Computed values

Y3ZnCu2 (P4/mmm); HSE12 (remark: without LO-TO splitting); highest-frequency Γ mode without LO–TO splitting 162 cm^-1
4H-tin(IV) sulfide (P6₃mc, no. 186), strained +3.38% in shear between [11̄00] and [0001]; r2SCAN+D3(BJ); strain energy 0.781 meV atom⁻¹; shear stress τ 0.315 GPa
Pd5Co (P4/mmm); PET-OMat-S (machine-learned potential) (remark: not the ground state); polycrystalline shear modulus in the Voigt-Reuss-Hill approximation 57.14 GPa; E_VRH 152.7 GPa; elastic stiffness c11 262.2 GPa; elastic stiffness c12 79.90 GPa; elastic stiffness c13 130.1 GPa; elastic stiffness c33 197.5 GPa
Y₂NiMg (P4/mmm, no. 123); DFT-PBEsol; D(E) averaged from about 0.2 eV below to about 0.2 eV above E_F 0.713 states/eV per atom; polycrystalline shear modulus in the Voigt-Reuss-Hill approximation 27.62 GPa; E_VRH 71.25 GPa; elastic stiffness c11 115.2 GPa; elastic stiffness c12 33.83 GPa; elastic stiffness c13 42.58 GPa
MgPtIn (F4̄3m, no. 216); DFT-PBEsol; V/N 20.8 Å³/atom
ScInGa₂N₄ (P3m1, no. 156), at 4.5 GPa; LAK; V/N 13.3 Å³/atom
CuInNO (Pmc2₁, no. 26); DFT-PBEsol; wavenumber of the lowest-lying optical phonon at the Brillouin zone centre (negative if imaginary) 60.45 cm^-1
DyWO₄ (Cmmm, no. 65); DFT-HSE06 (remark: doubtful: the cells may be in different spin or electronic states, so their differences needn't come from the stated change); computed VBM–CBM gap 1.81 eV
Li2CaMgCl6 (R3); r2SCAN+D3(BJ); mean high-frequency relative permittivity 2.785; mean long-wavelength refractive index 1.669; birefringence (n_e − n_o) 0.000
InAl₅As₃Sb₃ (P3m1, no. 156); DFT-r2SCAN; wavenumber of the lowest-lying optical phonon at the Brillouin zone centre (negative if imaginary) 34.69 cm^-1
In5GaP6 (C222); DFT-PBEsol; reciprocal of the direction-averaged inverse hole effective mass 0.156 m0; polycrystalline shear modulus in the Voigt-Reuss-Hill approximation 34.75 GPa; E_VRH 89.34 GPa; Hill-averaged Poisson ratio 0.285; Vickers hardness H_V from an empirical formula 5.248 GPa
Cd4Zn3S5Te2 (R3m), +0.5% biaxial strain in the (0001) plane; DFT-PBEsol (remark: without LO-TO splitting); highest-frequency Γ mode without LO–TO splitting 319 cm^-1